Computed values

formula & space group & system & theory & remark & result \\
\hline
B-Ta2O5 & - & Ta-site Ca (Ca_Ta) & HSE06 & a charge may not be stable & ZPL (e⁻ capture at q = -2) 3.22 eV; reorganisation energy λ for electron capture by a centre of charge -2 1.80 eV; average phonon energy ⟨ħω⟩ for electron trapping at a defect of charge -2 56 meV; lower bound on the HR factor for electron capture at charge -2 32.4; classical barrier for nonradiative electron capture in the -2 charge state 0.28 eV; free-to-bound emission peak (radiative electron capture, initial q = -2) 1.42 eV \\
Dy2O3 & No. 206 & F interstitial (F_i) & DD-RSH-CAM & a lower state may be missing; this method missed its lab check on levels & ZPL (e⁻ capture at q = 0) 5.13 eV; reorganisation energy λ for electron capture by a centre of charge 0 1.36 eV; average phonon energy ⟨ħω⟩ for electron trapping at a defect of charge 0 46 meV; lower bound on the HR factor for electron capture at charge 0 29.3; classical barrier for nonradiative electron capture in the 0 charge state 2.62 eV; free-to-bound emission peak (radiative electron capture, initial q = 0) 3.77 eV \\
4H-SiC & P63mc & La on C's site, on the 2b site with 4 Si neighbours at a mean 1.88 Å & r2SCAN with HSE06 band edges & this method missed its lab check on levels & E_ZPL (hole capture, initial charge -1) 2.34 eV; reorganization energy for hole capture by the q = -1 defect 0.21 eV; average phonon energy for hole capture in charge state -1 81 meV; lower bound on the Huang–Rhys factor S for hole capture in charge state -1 2.6; classical energy barrier for hole capture by multiphonon emission at charge -1 5.33 eV; PL FWHM (300 K, hole capture, initial charge -1) 0.32 eV \\
Pb2ZrTiO6 & No. 160 & N interstitial (N_i) & r2SCAN with HSE06 band edges & a lower state may be missing & ZPL (e⁻ capture at q = 0) 2.17 eV; reorganisation energy λ for electron capture by a centre of charge 0 0.96 eV; average phonon energy ⟨ħω⟩ for electron trapping at a defect of charge 0 69 meV; classical barrier for nonradiative electron capture in the 0 charge state 0.38 eV; emission linewidth at 300 K for electron capture by the 0 charge state 0.65 eV \\
low quartz (SiO2) & - & Cu interstitial (Cu_i) & DD-RSH-CAM & a lower state may be missing; this method missed its lab check on levels & ZPL (e⁻ capture at q = +2) 6.43 eV; reorganisation energy λ for electron capture by a centre of charge +2 1.31 eV; average phonon energy ⟨ħω⟩ for electron trapping at a defect of charge +2 90 meV; classical barrier for nonradiative electron capture in the +2 charge state 5.00 eV; free-to-bound emission peak (radiative electron capture, initial q = +2) 5.12 eV; emission linewidth at 300 K for electron capture by the +2 charge state 0.83 eV \\
ZrO2 & No. 29 & O-site F (F_O), 4a site, nearest neighbours 3 Zr + 1 O, d_avg = 2.23 Å & r2SCAN with HSE06 band edges + a polaron self-interaction correction & this method missed its lab check on levels & E_ZPL (hole capture, initial charge 0) 4.92 eV; reorganization energy for hole capture by the q = 0 defect 0.79 eV; average phonon energy for hole capture in charge state 0 66 meV; lower bound on the Huang–Rhys factor S for hole capture in charge state 0 11.8; classical energy barrier for hole capture by multiphonon emission at charge 0 5.42 eV; PL FWHM (300 K, hole capture, initial charge 0) 0.58 eV \\
zinc blende BP & - & B-site W (W_B) & DD-RSH-CAM & - & ZPL (e⁻ capture at q = +1) 1.11 eV; reorganisation energy λ for electron capture by a centre of charge +1 0.12 eV; average phonon energy ⟨ħω⟩ for electron trapping at a defect of charge +1 66 meV; lower bound on the HR factor for electron capture at charge +1 1.9; classical barrier for nonradiative electron capture in the +1 charge state 1.97 eV; free-to-bound emission peak (radiative electron capture, initial q = +1) 0.99 eV \\
2H-WSe2 & No. 194 & W-site Ga (Ga_W) & r2SCAN+rVV10 with HSE06 band edges & this method missed its lab check on levels & ZPL (e⁻ capture at q = 0) 0.92 eV; reorganisation energy λ for electron capture by a centre of charge 0 0.08 eV; emission linewidth at 300 K for electron capture by the 0 charge state 0.15 eV \\
InAl7N8 & No. 8 & Al-site Au (Au_Al), ordered-alloy cell, site 4b, N coordination number 4, mean interatomic distance to these N atoms 1.90 Å & DD-RSH-CAM & a lower state may be missing & ZPL (e⁻ capture at q = 0) 3.07 eV; reorganisation energy λ for electron capture by a centre of charge 0 0.51 eV; average phonon energy ⟨ħω⟩ for electron trapping at a defect of charge 0 71 meV; lower bound on the HR factor for electron capture at charge 0 7.1; classical barrier for nonradiative electron capture in the 0 charge state 3.23 eV; free-to-bound emission peak (radiative electron capture, initial q = 0) 2.56 eV \\
HfZrO4 & No. 4 & Hf-site Cr (Cr_Hf), ordered alloy & r2SCAN with HSE06 band edges & this method missed its lab check on levels & ZPL (e⁻ capture at q = 0) 3.69 eV; reorganisation energy λ for electron capture by a centre of charge 0 1.20 eV; average phonon energy ⟨ħω⟩ for electron trapping at a defect of charge 0 70 meV; lower bound on the HR factor for electron capture at charge 0 17.2; classical barrier for nonradiative electron capture in the 0 charge state 1.30 eV; emission linewidth at 300 K for electron capture by the 0 charge state 0.73 eV \\
zinc blende AlAs & No. 216 & Al-site Cr (Cr_Al) & HSE06 & this method missed its lab check on levels & E_ZPL (hole capture, initial charge -1) 1.06 eV; reorganization energy for hole capture by the q = -1 defect 0.19 eV; average phonon energy for hole capture in charge state -1 36 meV; lower bound on the Huang–Rhys factor S for hole capture in charge state -1 5.3; classical energy barrier for hole capture by multiphonon emission at charge -1 0.97 eV; luminescence band maximum for radiative capture of a hole by the defect with charge -1 0.86 eV \\
c-BN & - & B-site Zr (Zr_B) & DD-RSH-CAM & not converged with the cell's size; this method missed its lab check on levels & E_ZPL (hole capture, initial charge 0) 5.16 eV; reorganization energy for hole capture by the q = 0 defect 0.56 eV; average phonon energy for hole capture in charge state 0 112 meV; lower bound on the Huang–Rhys factor S for hole capture in charge state 0 5.0; classical energy barrier for hole capture by multiphonon emission at charge 0 9.53 eV; luminescence band maximum for radiative capture of a hole by the defect with charge 0 4.60 eV \\
3C-GaP & - & Ga-site Ta (Ta_Ga) & HSE06 & - & ZPL (e⁻ capture at q = +1) 1.45 eV; reorganisation energy λ for electron capture by a centre of charge +1 0.14 eV; average phonon energy ⟨ħω⟩ for electron trapping at a defect of charge +1 32 meV; lower bound on the HR factor for electron capture at charge +1 4.3; classical barrier for nonradiative electron capture in the +1 charge state 3.18 eV; free-to-bound emission peak (radiative electron capture, initial q = +1) 1.32 eV \\
cubic diamond (C) & - & substitutional N (N_C) & r2SCAN with HSE06 band edges & this method missed its lab check on levels & E_ZPL (hole capture, initial charge 0) 3.37 eV; reorganization energy for hole capture by the q = 0 defect 1.12 eV; average phonon energy for hole capture in charge state 0 75 meV; lower bound on the Huang–Rhys factor S for hole capture in charge state 0 15.0; classical energy barrier for hole capture by multiphonon emission at charge 0 1.12 eV; PL FWHM (300 K, hole capture, initial charge 0) 0.72 eV \\
3R-MoS2 & No. 160 & Ta interstitial (Ta_i) & HSE06 & a lower state may be missing; a less sure level; this method missed its lab check on levels & ZPL (e⁻ capture at q = +3) 0.89 eV; reorganisation energy λ for electron capture by a centre of charge +3 0.10 eV; average phonon energy ⟨ħω⟩ for electron trapping at a defect of charge +3 25 meV; lower bound on the HR factor for electron capture at charge +3 3.8; classical barrier for nonradiative electron capture in the +3 charge state 1.66 eV; free-to-bound emission peak (radiative electron capture, initial q = +3) 0.80 eV \\
wurtzite AlN & - & N-site B (B_N) & DD-RSH-CAM & - & E_ZPL (hole capture, initial charge -1) 3.49 eV; reorganization energy for hole capture by the q = -1 defect 0.71 eV; average phonon energy for hole capture in charge state -1 75 meV; lower bound on the Huang–Rhys factor S for hole capture in charge state -1 9.4; classical energy barrier for hole capture by multiphonon emission at charge -1 2.72 eV; luminescence band maximum for radiative capture of a hole by the defect with charge -1 2.78 eV \\
2H-WS2 & P63/mmc & interstitial Ru & r2SCAN+rVV10 with HSE06 band edges & a lower state may be missing & E_ZPL (hole capture, initial charge -1) 0.83 eV; reorganization energy for hole capture by the q = -1 defect 0.11 eV; average phonon energy for hole capture in charge state -1 44 meV; lower bound on the Huang–Rhys factor S for hole capture in charge state -1 2.4; classical energy barrier for hole capture by multiphonon emission at charge -1 1.24 eV; PL FWHM (300 K, hole capture, initial charge -1) 0.19 eV \\
ZnInGaO4 & No. 160 & N interstitial (N_i) & DD-RSH-CAM & a lower state may be missing; this method missed its lab check on levels & ZPL (e⁻ capture at q = +3) 2.46 eV; reorganisation energy λ for electron capture by a centre of charge +3 1.62 eV; average phonon energy ⟨ħω⟩ for electron trapping at a defect of charge +3 133 meV; classical barrier for nonradiative electron capture in the +3 charge state 0.11 eV \\
hafnon (HfSiO4) & - & Hf-site B (B_Hf) & DD-RSH-CAM & this method missed its lab check on levels & ZPL (e⁻ capture at q = 0) 6.25 eV; reorganisation energy λ for electron capture by a centre of charge 0 1.64 eV; average phonon energy ⟨ħω⟩ for electron trapping at a defect of charge 0 85 meV; lower bound on the HR factor for electron capture at charge 0 19.3; classical barrier for nonradiative electron capture in the 0 charge state 3.25 eV; free-to-bound emission peak (radiative electron capture, initial q = 0) 4.61 eV \\
B-Nb2O5 & C2/c & interstitial Al & HSE06 & a lower state may be missing; this method missed its lab check on levels & E_ZPL (hole capture, initial charge +2) 3.62 eV; reorganization energy for hole capture by the q = +2 defect 0.96 eV; average phonon energy for hole capture in charge state +2 87 meV; lower bound on the Huang–Rhys factor S for hole capture in charge state +2 11.1; classical energy barrier for hole capture by multiphonon emission at charge +2 1.84 eV; luminescence band maximum for radiative capture of a hole by the defect with charge +2 2.66 eV \\
As2Se3 & C2/m & Ru on As's site, on the 4i site with 6 Se neighbours at a mean 2.68 Å & r2SCAN+rVV10 with HSE06 band edges & this method missed its lab check on levels & E_ZPL (hole capture, initial charge -1) 0.65 eV; reorganization energy for hole capture by the q = -1 defect 0.10 eV; PL FWHM (300 K, hole capture, initial charge -1) 0.17 eV \\
zinc blende AlP & - & B interstitial (B_i) & r2SCAN with HSE06 band edges & a lower state may be missing & ZPL (e⁻ capture at q = +2) 1.60 eV; reorganisation energy λ for electron capture by a centre of charge +2 0.68 eV; emission linewidth at 300 K for electron capture by the +2 charge state 0.46 eV \\
In3AlAs4 & No. 215 & Al-site Sb (Sb_Al), ordered alloy & HSE06 & - & E_ZPL (hole capture, initial charge +1) 0.71 eV; reorganization energy for hole capture by the q = +1 defect 0.22 eV; average phonon energy for hole capture in charge state +1 22 meV; lower bound on the Huang–Rhys factor S for hole capture in charge state +1 10.0; classical energy barrier for hole capture by multiphonon emission at charge +1 0.28 eV; luminescence band maximum for radiative capture of a hole by the defect with charge +1 0.49 eV \\
diamond-cubic Ge & No. 227 & substitutional O (O_Ge) & r2SCAN with HSE06 band edges & an unsure finite-size correction; a less sure level; this method missed its lab check on levels & ZPL (e⁻ capture at q = 0) 0.50 eV \\
cristobalite-like GeSe2 & No. 122 & Se-site B (B_Se) & r2SCAN+rVV10 with HSE06 band edges & - & E_ZPL (hole capture, initial charge -3) 1.87 eV; reorganization energy for hole capture by the q = -3 defect 0.27 eV; PL FWHM (300 K, hole capture, initial charge -3) 0.29 eV \\
zinc blende GeSi & - & Ge-site Li (Li_Ge) & HSE06 & not converged with the cell's size; may be too deep & E_ZPL (hole capture, initial charge -2) 0.77 eV; reorganization energy for hole capture by the q = -2 defect 0.11 eV; average phonon energy for hole capture in charge state -2 32 meV; lower bound on the Huang–Rhys factor S for hole capture in charge state -2 3.5; classical energy barrier for hole capture by multiphonon emission at charge -2 0.98 eV; luminescence band maximum for radiative capture of a hole by the defect with charge -2 0.66 eV \\
argutite (GeO2) & - & Ce on Ge's site & DD-RSH-CAM & not checked against measurements & ZPL (e⁻ capture at q = +1) 4.23 eV; reorganisation energy λ for electron capture by a centre of charge +1 1.51 eV; average phonon energy ⟨ħω⟩ for electron trapping at a defect of charge +1 65 meV; lower bound on the HR factor for electron capture at charge +1 23.2; classical barrier for nonradiative electron capture in the +1 charge state 1.23 eV; free-to-bound emission peak (radiative electron capture, initial q = +1) 2.72 eV \\
rhombohedral BaTiO3 & No. 160 & Ba-site Cu (Cu_Ba) & r2SCAN with HSE06 band edges & this method missed its lab check on levels & ZPL (e⁻ capture at q = +1) 2.39 eV; reorganisation energy λ for electron capture by a centre of charge +1 0.97 eV; average phonon energy ⟨ħω⟩ for electron trapping at a defect of charge +1 69 meV; lower bound on the HR factor for electron capture at charge +1 14.1; classical barrier for nonradiative electron capture in the +1 charge state 0.52 eV; emission linewidth at 300 K for electron capture by the +1 charge state 0.65 eV \\
rutile TiO2 & No. 136 & O-site Si (Si_O) & r2SCAN with HSE06 band edges & - & E_ZPL (hole capture, initial charge +3) 3.22 eV; reorganization energy for hole capture by the q = +3 defect 0.61 eV; average phonon energy for hole capture in charge state +3 85 meV; lower bound on the Huang–Rhys factor S for hole capture in charge state +3 7.2; classical energy barrier for hole capture by multiphonon emission at charge +3 2.77 eV; PL FWHM (300 K, hole capture, initial charge +3) 0.56 eV \\
sinoite (Si2ON2) & - & Si-site Sc (Sc_Si) & DD-RSH-CAM & a lower state may be missing; this method missed its lab check on levels & ZPL (e⁻ capture at q = 0) 6.19 eV; reorganisation energy λ for electron capture by a centre of charge 0 1.31 eV; average phonon energy ⟨ħω⟩ for electron trapping at a defect of charge 0 89 meV; lower bound on the HR factor for electron capture at charge 0 14.8; classical barrier for nonradiative electron capture in the 0 charge state 4.53 eV; free-to-bound emission peak (radiative electron capture, initial q = 0) 4.87 eV \\
zinc-blende CdTe & F-43m & Cu on Cd's site & DD-RSH-CAM & this method missed its lab check on levels & ZPL (e⁻ capture at q = 0) 1.21 eV; reorganisation energy λ for electron capture by a centre of charge 0 0.21 eV; average phonon energy ⟨ħω⟩ for electron trapping at a defect of charge 0 14 meV; lower bound on the HR factor for electron capture at charge 0 15.3; classical barrier for nonradiative electron capture in the 0 charge state 1.18 eV; free-to-bound emission peak (radiative electron capture, initial q = 0) 1.00 eV \\
beta-Si3N4 & - & Si-site Pd (Pd_Si) & HSE06 & - & ZPL (e⁻ capture at q = -1) 3.10 eV; reorganisation energy λ for electron capture by a centre of charge -1 0.70 eV; average phonon energy ⟨ħω⟩ for electron trapping at a defect of charge -1 97 meV; lower bound on the HR factor for electron capture at charge -1 7.3; classical barrier for nonradiative electron capture in the -1 charge state 2.05 eV; free-to-bound emission peak (radiative electron capture, initial q = -1) 2.40 eV \\